Calculated properties

triclinic HfSnGeSiO₈ [#2] by MACE-MPA-0 (machine-learned potential) → bulk modulus 211 GPa